DFT results

## amorphous form of InGaZnO4, O atom (bonded to 2 Ga and 1 Zn; 2.89 Å from the defect) at interstitial H (charge -1; as H on metal; nearest metals Zn at 1.7 Å, Zn at 1.8 Å, In at 2.2 Å, Zn at 2.5 Å and In at 3.2 Å)
r2SCAN meta-GGA results
remark: not checked against measurements; a learned potential made the glass; usually not the lowest form at this charge; without the cell's charged background, about 0.2 eV higher per unit of positive charge; with the core hole its sign may differ
initial-state ΔBE(O 1s) vs. the O mean in the defect-free film: 0.14 eV
initial-state chemical shift of the O 1s XPS binding energy from the same atom's defect-free value: 0.04 eV

## tetragonal (P42/nmc) ZrO2 with uncompensated vacancies on 6.25% of the O sites, stress-free, Zr32O60 cell
GGA-PBEsol results
remark: not checked against measurements
smallest of the three pseudocubic lattice parameters: 5.057 angstrom
length of the middle pseudocubic axis: 5.057 angstrom
longest edge of the pseudocubic cell: 5.152 angstrom

## lone gold adatom on suspended monolayer 1H-MoTe2 with one oxygen dopant replacing an Te atom of the upper face, adsorption from the upper side, 63 sheet atoms per supercell
HSE06+rVV10 on r²SCAN+rVV10 geometries results
top filled electronic level, measured from the vacuum level on the side where the atom sits: -5.02 eV
LUMO level, with the atom-side vacuum level as zero: -4.19 eV

## MeSO3H adsorbed on amorphous Si3N4 with 4.3 NH2 and 4.3 NH per nm², undissociated, 0.86 molecules/nm²
rev-vdW-DF2//r²SCAN+rVV10 results
remark: not checked against measurements; one small patch, and a learned potential made the glass; the surface is metastable, as it has a lower form; at best metastable, as a reacted form is lower in r2SCAN+rVV10
adsorption energy E_ads (negative = exothermic): -0.58 eV

## Sc-substituted AlN in the layered hexagonal phase, kept flat, with Sc at 25% cation-site occupancy, 0 GPa, Al36Sc12N48 quasirandom supercell, single configuration
DFT-LDA results
unit-cell dimension a: 3.374 angstrom
c: 4.200 angstrom

## Al(CH3)Br* dissociation to Al(CH3)* + Br* at the (111) surface of molybdenum
RPBE//rev-vdW-DF2 results
activation energy from the adsorbed reactant: 0.11 eV

## a-In–Ga–Zn–O with cation ratio In:Ga:Zn = 4:1:1, O atom (bonded to 4 In; 3.41 Å from the defect) at an O vacancy (charge +2; the missing O was bonded to 4 In; nearest metals In at 2.3 Å, In at 2.3 Å, In at 2.5 Å, In at 2.6 Å and Ga at 3.7 Å)
r2SCAN meta-GGA results
remark: not checked against measurements; a learned potential made the glass; without the cell's charged background, about 0.2 eV higher per unit of positive charge; with the core hole its sign may differ
initial-state ΔBE(O 1s) vs. the O mean in the defect-free film: -0.23 eV
initial-state chemical shift of the O 1s XPS binding energy from the same atom's defect-free value: 0.23 eV

## a-In–Ga–Zn–O with cation ratio In:Ga:Zn = 1:1:2, O vacancy holding one H (charge 0; as H on metal; the missing O was bonded to 1 In, 1 Ga and 2 Zn; nearest metals Ga at 1.8 Å, Zn at 2.3 Å, In at 2.5 Å, Zn at 2.5 Å and Ga at 3.4 Å)
LAK on r²SCAN geometries results
remark: not checked against measurements; a learned potential made the glass; this form is never the stable one in HSE06
standard deviation of the full EPR spectrum due to In, Ga and H hyperfine splittings: 578.8 mT
rms EPR linewidth ΔB_rms (whole pattern, In, Ga and H hyperfine structure, top-contributing nucleus left out): 14.8 mT
unpaired-spin participation ratio relative to the cell size (about 160 atoms): 0.038

## Pt_4 cluster on the clean TaC(100) surface, prior to any reaction with the substrate
RPBE results
remark: the same calculation in r2SCAN+rVV10 missed its lab check
energy of the heaped or upright form less the flat-lying form: -0.18 eV

## stepped H-terminated 4H-SiC(000-1) surface with bilayer-high steps, reaction SiH3(g) + H* → SiH4(g) (abstraction by a radical) at a surface Si atom at a step's edge, slab model with a 2.62 nm² lateral cell
ωB97M-V//r²SCAN+rVV10 results
remark: r2SCAN+rVV10 missed its lab check on barriers; a barrierless path may exist
energy barrier measured from the adsorbed state: 0.31 eV
energy of the transition state above the separated reactants: 0.07 eV
Eb,rev referenced to the adsorbed products: 0.33 eV
ΔE‡_overall, largest rise from any state to a subsequent one, desorption step included: 0.31 eV

## SnO2:Zr (P42/mnm, 6.25% of the Sn sublattice, [Zr] = 1.7×10²¹ cm⁻³), periodic dopants in charge state q = 0, undoped lattice parameters from r2SCAN, w/o SOC
HSE06 on r²SCAN geometries results
remark: this method missed its lab check
calculated Eg(doped) − Eg(undoped), taken between host-like band edges: 0.276 eV

## gas-phase reaction AlCl3 → AlCl2 + Cl
r²SCAN-D4//PBE0-D3(BJ) results
remark: not checked against measurements
bond dissociation enthalpy at 298 K: 473.1 kJ/mol

## a-WO3 with 4.1 OH/nm² (W native oxide model), tricarbonyl(trimethylenemethane)ruthenium adsorbed on a full inhibitor layer of trimethoxy(propyl)silane (bound by Si(nPr)(OMe)3 + H* → SiC5H13O2* + CH4O; 2.0 per nm²), less one molecule per cell,, 1.46 nm² of surface per supercell
rev-vdW-DF2//r²SCAN+rVV10 results
remark: not checked against measurements; one patch of a glass that a learned potential made
E_ads of the molecule (negative = bound): -0.75 eV

## two-atom system of uncharged V and Zn in free space, lowest-energy electronic state found
scalar-relativistic r²SCAN results
ε_HOMO(R = 1.2 Å): -3.89 eV
ε_HOMO(R = 1.3 Å): -3.85 eV
ε_HOMO(R = 1.4 Å): -3.80 eV
ε_HOMO(R = 1.5 Å): -3.75 eV
ε_HOMO(R = 1.6 Å): -3.48 eV
ε_HOMO(R = 1.8 Å): -3.20 eV

## Te_S point defect in suspended monolayer 1T-SnS2
HSE06 hybrid DFT results
remark: not checked against measurements
q = 0 formation energy w.r.t. solid Te and α-S: 0.70 eV

## gas-phase reaction GaF3(thf) → GaF3 + THF, thf: tetrahydrofuran
CCSD(T)//PBE0-D3(BJ) results
bond dissociation enthalpy at 298 K: 141.4 kJ/mol